Calculations on an O atom (neighbours Ga at 1.87 Å (which has 4 O), Zn at 1.98 Å (4 O), In at 2.12 Å (4 O), Zn at 2.20 Å (5 O); 3.85 Å from the defect) at an O vacancy holding one H (charge 0; as H on metal; the missing O was bonded to 2 In and 2 Zn; nearest metals In at 2.0 Å, Zn at 2.1 Å, In at 2.2 Å, Zn at 2.2 Å and Zn at 3.5 Å) in amorphous In-Ga-Zn-O (In:Ga:Zn = 1:1:2) with LAK on r2SCAN geometries (remark: not checked against measurements; a learned potential made the glass; this form is never the stable one in HSE06) yield a ¹⁷O isotropic hyperfine coupling constant of -58.7 MHz, a ¹⁷O hyperfine coupling A_xx (smallest-magnitude principal value) of -48.8 MHz, an oxygen-17 principal hyperfine parameter A of intermediate magnitude of -49.1 MHz and a ¹⁷O hyperfine coupling A_zz (largest-magnitude principal value) of -78.1 MHz.
Calculations on the reaction B(C2H5)3(g) → B(C2H5)2* + C2H5* (dissociative adsorption; B(C2H5)2 goes to the N atom and C2H5 to the Al atom) at two bonded surface atoms (bare Al and bare N) on clean (112̄0) surface of AlN (1.07 nm² cell) with transition-state theory on HSE06-D3(BJ)//r2SCAN+rVV10 (remark: r2SCAN+rVV10 missed its lab check on barriers) yield a decadic logarithm of the unimolecular rate constant (s⁻¹) for reaction of the adsorbed complex at 1100 °C of 11.0, a decadic logarithm of the unimolecular rate constant (s⁻¹) for reaction of the adsorbed complex at 1350 °C of 11.3 and a decadic logarithm of the unimolecular rate constant (s⁻¹) for reaction of the adsorbed complex at 1600 °C of 11.6.
Calculations on the ligand-exchange pathway from SiH₂I₂ + Al(CH₃)₂Cl to SiHClI₂ + AlH(CH₃)₂ in the gas phase with PBE0-D3(BJ)//ωB97X-D3(BJ) (remark: not checked against measurements) yield an enthalpy of reaction at 298 K of 83.9 kJ mol⁻¹.
With PBEsol on HSE06 geometries, we obtain for a Hf_La-V_La pair in A-type La₂O₃ (charge -1, spin 1/2, about C1 symmetry, nucleus: La with 8 O at 2.38 to 2.89 Å, 2.79 Å from the atom with the most spin) (remark: this charge is never the stable one; not fully relaxed) a N↑ − N↓ in the atom's Voronoi cell of -0.008 electrons.
With HSE06 on r2SCAN geometries, we obtain for an H atom (neighbours Ga at 1.70 Å (which has 3 O), Zn at 1.74 Å (2 O); nearest O at 2.56 and 2.90 Å) at an O vacancy holding one H (charge 0; as H on metal; the missing O was bonded to 2 Ga and 1 Zn; nearest metals Zn at 1.6 Å, Ga at 1.9 Å, Ga at 2.1 Å, Zn at 3.1 Å and Zn at 3.5 Å) in amorphous Ga-Zn-O with Ga:Zn = 1:2 (remark: not checked against measurements; a learned potential made the glass; this form is never the stable one in HSE06) an isotropic hyperfine coupling a_iso(¹H) of 97 MHz, a weakest principal hyperfine coupling to the hydrogen-1 nucleus of 92.0 MHz, an A_mid(¹H) (hyperfine principal value of intermediate magnitude) of 95.0 MHz and a strongest principal hyperfine coupling to the hydrogen-1 nucleus of 106 MHz.
With one-shot HSE06 on r2SCAN+rVV10 orbitals and geometries, we obtain for an unsupported (101) nanosheet comprising 8 cationic layers of t-Hf₀.₅Zr₀.₅O₂ (P42/nmc) (indexed on a 3.6 × 3.6 × 5.2 Å cell, Hf and Zr in alternate planes, with 4 × (O replaced by 2 F) on each face per 45 Å² cell) (remark: not checked against measurements; it may have no barrier to the lower form; only metastable; the k-mesh can miss a band edge) an electron affinity (E_vac − E_C), higher-E_vac face of 3.46 eV and a χ (surface with lower E_vac) of 3.36 eV.
With rev-vdW-DF2, we obtain for the reaction Al(dmap)Cl2* → Al(dmap)Cl* + Cl* on Al/Cu-terminated η2-CuAl(001) (axes b < c < a) (dmap: 1-dimethylamino-2-propoxide) an Al-Cl separation at the saddle point for the dissociating bond of 3.06 Å, an imaginary frequency of the transition state (magnitude, rigid slab) of 66 cm⁻¹, a transition-state net Bader charge of the adsorbate of -0.63 e and a zero-point energy contribution to the forward activation barrier of -0.01 eV.
With transition-state theory on rev-vdW-DF2//r2SCAN+rVV10, we obtain for the reaction TaCl5 → TaCl4* + Cl* (dissociative adsorption) on bare monoclinic HfO2(-111) (1.31 nm² cell) (remark: r2SCAN+rVV10 missed its lab check on barriers) a decadic logarithm of the unimolecular rate constant (s⁻¹) for reaction of the adsorbed complex at 100 °C of 5.8, a decadic logarithm of the unimolecular rate constant (s⁻¹) for reaction of the adsorbed complex at 200 °C of 7.2, a decadic logarithm of the unimolecular rate constant (s⁻¹) for reaction of the adsorbed complex at 300 °C of 8.1 and a decadic logarithm of the unimolecular rate constant (s⁻¹) for reaction of the adsorbed complex at 400 °C of 8.8.
With r2SCAN molecular dynamics, we obtain for one impact of a neutral 25 eV Ar atom on bare Si(100)-p(2×2) surface with asymmetric dimers (incident at 75° from the normal, on a line that passes 0.90 Å from Si at the top and 1.96 Å from Si 0.7 Å below the top, slab at 0 K) (remark: one trajectory, not a mean) a maximum depth d_max of Ar below the topmost host atom (negative above it) of -1.54 Å, a distance of closest approach between the projectile and any Si atom of 1.85 Å and a maximum Si recoil energy in the slab of 2.56 eV.
Calculations on rs-GaN with 8.33 cation% Li and 16.7 cation% Ti (stress-free, one quasi-random Ga36Ti8Li4N48 cell) with r2SCAN+rVV10 (remark: this method missed its lab check) yield an energy above the wurtzite phase of 505.1 meV per formula unit.
Calculations on a Na_Ca-Fᵢ pair in cubic CaF₂ in Fm3̄m, cubic (charge 0) with r2SCAN meta-GGA yield a Bader charge of one F atom 1.1 Å from the defect center of -0.16 e, a F QTAIM charge (single atom, 2.1 Å from the defect centre, lower-valued of 2 site types there) of -0.55 e, a net Bader charge of one fluorine atom located 2.1 Å from the center of the defect, for the higher-valued of 2 kinds of site there of -0.31 e, a 3-atom average of the F net atomic charge (Bader) at 2.5 Å from the defect center of -0.84 e, a Bader charge of one F atom 2.6 Å from the defect center of -0.85 e and a Bader charge of one F atom 3.0 Å from the defect center of -0.84 e.
Calculations on an O atom (bonded to 2 In and 2 Ga; 2.80 Å from the defect) at an O vacancy holding two H (charge +2; as one H on metal and a hydroxyl; the missing O was bonded to 2 Ga; nearest metals Ga at 1.8 Å, Ga at 2.0 Å, Ga at 2.7 Å, In at 3.3 Å and In at 3.5 Å) in amorphous In-Ga-O with In:Ga = 1:2 with r2SCAN meta-GGA (remark: such values missed their lab check; a learned potential made the glass) yield a ¹⁷O NMR quadrupolar coupling parameter C_Q of -3.21 MHz and an electric field gradient asymmetry parameter of 0.70.